According to ωB97M-V with measured sublimation enthalpies, the reaction Ru(hfac)2(CO)2(g) + 7/9 (CH3)3CNH2(g) → Ru(s) + 4 CF3CHO(g) + 13/9 CH3CCH(g) + 7/9 HCN(g) + 2 CO(g) (hfac: hexafluoroacetylacetonate) (remark: this method missed its lab check) has a reaction enthalpy at 298 K of 7.14 eV.
According to HSE06-D3(BJ)//r2SCAN+rVV10, the reaction O-W(NtBu)2(NMe2)* + H2 → O-WH(NtBu)2* + HNMe2 (co-reactant's ligand exchange; following O-H* + W(NtBu)2(NMe2)2 → O-W(NtBu)2(NMe2)* + HNMe2; the grafted W is bonded to one O of the surface) on OH-terminated α-cristobalite SiO₂(101) with 4.9 OH nm⁻² as single silanols (1.63 nm² cell) has a lowest unoccupied level of the slab (after the step, with any gaseous product gone, relative to vacuum) of -2.15 eV.
At the r2SCAN on HSE06 geometries level, the N_O–W_In complex in Ga1 In1 O4 Zn1 [P2/m] (Ga and Zn ordered in rows, charge +1, spin 1/2, on the In site with 6 O at a mean 2.19 Å and the O site with 1 Ga and 3 In at a mean 2.15 Å, about Cs symmetry, nucleus: N with 1 W at 1.80 Å, 1 Ga at 2.04 Å and 2 In at 2.37 Å, part of the defect, 1.8 Å from the atom with the most spin) (remark: sensitive to the k-mesh; in a test radical the isotropic part was over 25% off the all-electron value) shows an isotropic ¹⁴N hyperfine coupling a of -3.44 MHz and an axial ¹⁴N hyperfine coupling b (A∥ = a + 2b) of 1.29 MHz.
According to PBEsol ΔSCF on r2SCAN+rVV10 geometries, a surface Ti atom (bonded to 5 O, and to C of the adsorbate; 0.7 Å below the adsorbate-free surface's top heavy atom) beside intact adsorbed AlMe3 on clean anatase-TiO₂(101) slab (coverage 0.86 per nm²) (remark: its lab check passed, but had no case like this; its calibration, in a metal, may not carry over; less sure, as electrons probably drifted into a level that the hole pulls down; less sure for a transition metal in a compound) has a core-level Ti 2p3/2 binding energy (from the vacuum level of the adsorbate-free surface, calibrated to one measured line) of 462.88 eV.
According to RPBE on r2SCAN geometries, vacancy-mediated Ga diffusion in Hf1 N1 [Fm3̄m] (on N's site, paired with a vacancy of N) (remark: not checked against measurements; activation energies built on it missed their lab check) has a migration barrier (in all three dimensions) of 3.26 eV and a top of the highest hop in which the guest moves (above the lowest guest-vacancy pair) of 3.26 eV.
According to LAK with a full core hole on r2SCAN geometries, an O atom (neighbours Ga at 1.82 Å (which has 4 O), Zn at 2.08 Å (4 O), Zn at 2.09 Å (4 O), In at 2.26 Å (4 O); 2.1 Å from the defect) at an O vacancy (charge 0; the missing O was bonded to 1 In and 2 Ga; nearest metals In at 1.6 Å, Ga at 1.7 Å, Ga at 2.2 Å, Zn at 3.4 Å and Zn at 3.5 Å) in amorphous phase of In-Ga-Zn-O with 2:1:1 cation stoichiometry (remark: such values missed their lab check; a learned potential made the glass) has a shift of the onset of the O K-edge absorption (relative to the same atom without the defect) of -0.43 eV and a shift of the centroid of the O K-edge absorption (relative to the same atom without the defect) of -0.06 eV.
At the B3LYP-D4/C-PCM with no outer waters level, aqueous [Ir(C2H7NO)(H2O)4]³⁺ (octahedral, singlet, ligand bound by 1 alcohol OH and 1 amine N, protonated at coordinated alcohol O; ligand, in any protonation state: ethanolamine) shows a bond length from Ir to the ligand's amine N of 2.050 Å, a bond length from Ir to the ligand's alcohol OH of 2.058 Å, a shortest bond length from Ir to water of 2.065 Å and a longest bond length from Ir to water of 2.113 Å.
According to r2SCAN meta-GGA, AlP (F-43m) with a substitutional sulfur concentration of 1.5×10²¹ cm⁻³ (6.25% of the phosphorus sublattice) (periodic array of neutral dopants, at the undoped r2SCAN lattice, site symmetry -43m) (remark: not checked against measurements) has a mean nearest-neighbor distance of S of 2.440 Å, a displacement of S from the lattice site of 0.00 Å and a mean nearest-neighbor distance of the replaced atom in the undoped host of 2.372 Å.
According to r2SCAN with semicore states, an O atom (bonded to 4 In at 2.10 to 2.50 Å) in indium gallium oxide (amorphous, 1 In per 2 Ga) (defect-free, quenched sample 6) (remark: such values missed their lab check; a learned potential made the glass) has a quadrupole coupling C_Q of ¹⁷O of 3.09 MHz.
At the optB88-vdW on rev-vdW-DF2 geometries level, an ordered monolayer of the alcohol C18H38O (R-OH → RO* + ½ H2, R = octadecyl) on unmodified TiN (100) surface (4.48 molecules per nm², 2 per cell) (remark: not checked against measurements; noisy by about 0.05 eV) shows a work function of the uncoated surface of 3.19 eV.
According to r2SCAN+rVV10, the reaction Pd* + 2 Cl* + 2 Hhfac(g) → Pd vacancy + Pd(hfac)2(g) + 2 HCl(g) at a top Pd atom (originally bonded to 4 Cl) on α-PdCl2(110) (1.55 nm² cell) (remark: this method missed its lab check on which materials etch) has an overall reaction energy per atom removed of 3.64 eV.
At the r2SCAN on HSE06 geometries level, the N_P–Hᵢ complex in In1 P1 (charge 0, spin 1/2, about C3v symmetry, nucleus: P with 4 In at 2.56 to 2.57 Å, 8.77 Å from the atom with the most spin, mean of 6 alike) (remark: the isotropic part lacks core polarization) shows an isotropic ³¹P hyperfine coupling a of 6.67 MHz and an axial ³¹P hyperfine coupling b (A∥ = a + 2b) of 0.58 MHz.
According to r2SCAN molecular dynamics, one impact of a neutral 75 eV Ar atom on bare W(110) slab (incident along the normal, on a line that passes 0.87 Å from W at the top and 0.84 Å from W 2.1 Å below the top, slab at 0 K, depths below the host's highest atom, negative above it) (remark: one trajectory, not a mean) has a distance from the projectile to its nearest atom (at 0.7 fs) of 4.26 Å, a distance from the projectile to its nearest atom (at 4.1 fs) of 3.63 Å, a distance from the projectile to its nearest atom (at 7.5 fs) of 3.00 Å, a distance from the projectile to its nearest atom (at 10.9 fs) of 2.39 Å, a distance from the projectile to its nearest atom (at 14.4 fs) of 1.80 Å and a distance from the projectile to its nearest atom (at 18.4 fs) of 1.37 Å.
According to ωB97M-V//ωB97X-D3(BJ), gaseous ScH(OiPr) (name: hydrido(isopropoxo)scandium) (remark: not checked against measurements) has an adiabatic ionization energy of 5.94 eV.
At the r2SCAN with HSE06 band edges level, interstitial C in cubic BAs [F-43m] (remark: a lower state may be missing; unreliable, as a larger cell changes the relaxation energy greatly) shows a relaxation energy (electron capture at charge +1) of 0.73 eV.
At the transition-state theory with Eckart tunneling on PW6B95-D3(BJ)//ωB97X-D3(BJ) level, the ligand redistribution VOCl₃(g) + SiH₂I₂(g) → VOCl₂I(g) + SiH₂ClI(g) (remark: not checked against measurements) shows a log10 of the rate constant in cm³ molecule⁻¹ s⁻¹ (100 °C, high-pressure limit) of -27.5, a log10 of the rate constant in cm³ molecule⁻¹ s⁻¹ (200 °C, high-pressure limit) of -25.0, a log10 of the rate constant in cm³ molecule⁻¹ s⁻¹ (300 °C, high-pressure limit) of -23.3 and a log10 of the rate constant in cm³ molecule⁻¹ s⁻¹ (400 °C, high-pressure limit) of -22.1.
At the r2SCAN+rVV10 + transition-state theory with a kT/h prefactor level, a regular Si–O bond near the a-HfO₂/a-SiO₂ interface (model 2) (0.7 Å into the amorphous SiO2 from interface 1, total charge 0, reaction: Si-O + H2 → Si-H + H-O) (remark: one path at one site in one model; an end point may not be fully relaxed; may include a change elsewhere in the stack; not checked against measurements) shows a log10 of the zero-point-corrected forward rate per second (at 125 °C) of -22.4, a log10 of the zero-point-corrected forward rate per second (at 400 °C) of -7.8, a log10 of the zero-point-corrected reverse rate per second (at 125 °C) of 6.3 and a log10 of the zero-point-corrected reverse rate per second (at 400 °C) of 9.3.
At the DD-PBE0 on HSE06 geometries level, Tc on In's site in bixbyite In2O3 [Ia-3] (charge +1, spin 3/2, on the In site with 6 O at a mean 2.18 Å, about S6 symmetry, nucleus: O with 4 In at 2.12 to 2.24 Å, 4.01 Å from the atom with the most spin, mean of 6 alike) shows an isotropic ¹⁷O hyperfine coupling a of -0.41 MHz, an axial ¹⁷O hyperfine coupling b (A∥ = a + 2b) of -0.17 MHz, a quadrupole coupling eQVzz/h of ¹⁷O of 1.63 MHz and a net spin on the atom (in its Voronoi cell) of 0.001 electrons.
At the HSE06+rVV10 on r2SCAN+rVV10 geometries level, single Hf atom on free-standing monolayer 1H-MoSe₂ with a V_MoSe6 vacancy complex (one Mo and its six Se neighbours missing) (where it lands, in a periodic sheet of 74 atoms) shows a highest filled level relative to the vacuum (on the atom's side) of -5.63 eV and a lowest empty level relative to the vacuum (on the atom's side) of -5.24 eV.
According to rev-vdW-DF2, the reaction HCHO* → HCO* + H* on Rh(111) precovered with 1.9 (MeCp) per nm² (1.57 nm² cell) (remark: this method missed its lab check on clean surfaces' barriers; the clean surface's cell may differ in width) has an energy of the transition state less that on the clean surface, both relative to the gas of -0.03 eV.
At the ωB97X-D3(BJ) level, the transition state of the gas-phase protolysis Si(CH3)3(N(CH3)2) + CH3SH → Si(CH3)3(SCH3) + HN(CH3)2 (singlet path) shows a H-N distance (forming bond) of 1.05 Å and a H-N Mayer bond order (forming bond) of 0.81.
At the PBEsol ΔSCF on r2SCAN+rVV10 geometries level, an O atom (bonded to C and Hf, and to Cu of the surface; one of 2 alike) of intact adsorbed Hf(OtBu)4 on clean (111) surface of copper (coverage 0.67 per nm²) (remark: not checked against measurements) shows a core-level O 1s binding-energy shift (relative to O bonded to C and Hf in gaseous Hf(OtBu)4, after adding the adsorbate-free surface's work function) of -0.63 eV.
At the r2SCAN meta-GGA level, the Bi_Si–Nᵢ complex in Si (in its lowest form at each charge) shows a lowest principal value of the elastic dipole (positive if it expands the crystal) (charge +1, Fermi level at the valence band top) of 6.3 eV, a middle principal value of the elastic dipole (positive if it expands the crystal) (charge +1, Fermi level at the valence band top) of 13.0 eV and a highest principal value of the elastic dipole (positive if it expands the crystal) (charge +1, Fermi level at the valence band top) of 21.9 eV.
According to RPBE//rev-vdW-DF2, SiH3Cl adsorbed on Si-terminated IrSi(011) (axes b < a < c) precovered with 4.4 PF3 per nm² (1.57 nm² cell) (remark: the same calculation in rev-vdW-DF2 missed its lab check on clean surfaces; an adsorbed state may be short-lived) has a change in adsorption energy from the clean surface (positive if weaker) of 0.04 eV.
At the HSE06 ΔSCF on r2SCAN geometries level, a Ga atom (with a share of the trapped electrons; neighbours O at 1.87, 1.87 and 1.91 Å; nearest metal Ga at 2.41 Å; 1.45 Å from the defect) at an O vacancy (charge 0; the missing O was bonded to 2 Ga and 1 Zn; nearest metals Ga at 1.4 Å, Ga at 1.6 Å, Zn at 2.3 Å, Ga at 2.8 Å and Ga at 3.2 Å) in gallium zinc oxide (amorphous, 5 Ga per 1 Zn) (remark: not checked against measurements; a learned potential made the glass) shows a core-level Ga 2p binding-energy shift (relative to its element's mean in the defect-free film) of -0.38 eV.
At the r2SCAN+rVV10 level, HfO₂ (polar orthorhombic Pca2₁) doped with Mg on 6.25% of the cation sublattice and charge-balanced by vacancies on 3.12% of O sites ((111) film at 0% biaxial strain, one quasi-random Hf30Mg2O62 cell, uniform polarization reversal with oxygen crossing the cation planes, through Pbcm) (remark: not checked against measurements) shows a switching barrier of 172.3 meV per formula unit, an energy of the reversed state relative to the start, with the dopants left in place of 18.9 meV per formula unit, a spontaneous polarization (half the charge switched along c) of 69.3 μC/cm² and a spontaneous polarization (normal to the film) of 40.4 μC/cm².
According to transition-state theory on r2SCAN+rVV10, the ligand transfer F* + SiH2Cl2 → Cl* + SiH2FCl, which hands Cl to a top Li atom (originally bonded to 5 F) on (100) LiF surface (1.18 nm² cell) (remark: this method missed its lab check on barriers; a higher saddle may lie on the way; a lower path may exist; the saddle may be that of another motion) has a log10 of the rate of crossing the barrier in s⁻¹ (from the gas at 1 Torr, per free site, 150 °C) of -8.1, a log10 of the rate of crossing the barrier in s⁻¹ (from the gas at 1 Torr, per free site, 250 °C) of -6.3, a log10 of the rate of crossing the barrier in s⁻¹ (from the gas at 1 Torr, per free site, 350 °C) of -5.0, a log10 of the rate constant of crossing the barrier in s⁻¹ (from the adsorbed state, 150 °C) of -0.4, a log10 of the rate constant of crossing the barrier in s⁻¹ (from the adsorbed state, 250 °C) of 2.0 and a log10 of the rate constant of crossing the barrier in s⁻¹ (from the adsorbed state, 350 °C) of 3.6.
According to r2SCAN ΔSCF on r2SCAN+rVV10 geometries, a surface Ta atom (bonded to 10 Ta, and to Ru of the adsorbate; 0.1 Å above the adsorbate-free surface's top heavy atom; one of 2 alike) beside the adsorbed product of the step RuCp2 → Ru(C5H5)* + C5H5* on clean (110) surface of tantalum (coverage 0.81 per nm²) (remark: its lab check passed, but had no case like this; the product may have lower forms) has a core-level Ta 4f7/2 binding energy (from the Fermi level, calibrated to one measured line) of 22.19 eV, a core-level Ta 4f7/2 binding-energy shift (relative to the substrate's own line) of 0.63 eV, an initial-state part of the Ta 4f7/2 shift (relative to the substrate's own line) of 0.75 eV and a final-state (screening) part of the Ta 4f7/2 shift (relative to the substrate's own line) of -0.12 eV.
At the rev-vdW-DF2 level, atomic fluorine adsorbed on the aluminum-terminated (100) surface of RuAl (the most weakly bound atom of an adsorbed layer of 5.6 F atoms/nm² (4 per cell), with the others left on the surface, most stable site) (remark: has an imaginary mode, so a lower structure may lie near) shows an imaginary vibrational frequency of F in the fixed host (lowest of three modes) of 111 cm⁻¹, an imaginary vibrational frequency of F in the fixed host (middle of three modes) of 91 cm⁻¹ and a vibrational frequency of F in the fixed host (highest of three modes) of 571 cm⁻¹.
According to HSE06-D3(BJ)//r2SCAN+rVV10, the etch step (*Ge)GeF3 → *GeF + GeF2(g) (GeF2 leaving; once the site has reacted with 2 HF) on Ge(100)-(2×1), with one H on each dimer atom (1.28 nm² cell) (remark: its k-points omit Γ, so the gap may be too wide) has a computed gap of the thin slab with its surface states (before the step) of 1.85 eV, a highest occupied level of the slab (before the step, relative to vacuum) of -5.68 eV, a lowest unoccupied level of the slab (before the step, relative to vacuum) of -3.82 eV and a computed gap of the thin slab with its surface states (at the transition state) of 1.60 eV.
According to PBEsol ΔSCF on r2SCAN geometries, the Al_Y–Si_Y complex in cubic Y₂O₃ [Ia3̄] (charge -1, on the Y site with 6 O at 2.28 Å and the Y site with 6 O at 2.25 to 2.33 Å, atom: Al with 4 O at 1.79 to 1.88 Å, part of the defect) (remark: such values missed their lab check, which had only other elements) has a core-level Al 2p binding-energy shift (relative to Al on Y's site at charge 0) of -0.67 eV.
According to transition-state theory on HSE06-D3(BJ)//r2SCAN+rVV10, the reaction H2S(g) → SH* + H* (dissociative adsorption) at the two atoms of one dimer (bare As and bare As) on clean AlAs(001)-c(4×4)β surface (the dimer is the middle one of its block, 1.28 nm² cell) (remark: r2SCAN+rVV10 missed its lab check on barriers) has a log10 of the rate of crossing the barrier in s⁻¹ (from the gas at 1 Torr, per free site, 400 °C) of -5.7, a log10 of the rate of crossing the barrier in s⁻¹ (from the gas at 1 Torr, per free site, 550 °C) of -4.0, a log10 of the rate of crossing the barrier in s⁻¹ (from the gas at 1 Torr, per free site, 700 °C) of -2.9, a log10 of the rate constant of crossing the barrier in s⁻¹ (from the adsorbed state, 400 °C) of 0.9, a log10 of the rate constant of crossing the barrier in s⁻¹ (from the adsorbed state, 550 °C) of 2.7 and a log10 of the rate constant of crossing the barrier in s⁻¹ (from the adsorbed state, 700 °C) of 4.0.